DFT results

## reaction CH₃C(C)CC(CH₂)CH₂* + O* → CH₃C(C)CC(CH)CH₂* + OH* on the Ru(101̄5) surface
rev-vdW-DF2 results
remark: this method missed its lab check
activation energy relative to the separately adsorbed reactants: 1.55 eV

## reaction MoF₅* + Zn* → MoF₄* + ZnF* on the Mo(110) surface
rev-vdW-DF2 results
remark: this method missed its lab check; only an estimate, as no saddle converged
activation energy relative to the separately adsorbed reactants: 0.38 eV

## reaction CH₃CH₂OH* + F* → CH₃CH₂O* + HF* on the Rh(111) surface
optB88-vdW//rev-vdW-DF2 results
remark: the same calculation in rev-vdW-DF2 missed its lab check; a lower minimum lies just before the saddle
activation energy relative to the separately adsorbed reactants: 0.07 eV

## reaction Ir(MeCp)(chd)* + O* → Ir(cyclo[C(CH2)CHCHCHCH])(chd)* + OH* on Ir(211), chd: 1,3-cyclohexadiene
RPBE//rev-vdW-DF2 results
activation energy relative to the separately adsorbed reactants: 2.51 eV